Simulation summary

Task: estimate the r2SCAN+rVV10 result for orthorhombic thorium monosilicide (space group Pnma).
Answer: energy of cohesion 6.31 eV/atom

Q: What does vdW-DF3-opt2 give for monoclinic Rb4Ge(P2S6)2 (space group C2/c)?
A: The unit-cell edge length a is 12.034 angstrom, the cell parameter along the b axis is 7.931 angstrom, the lattice constant c is 23.481 angstrom and the β is 99.72 °.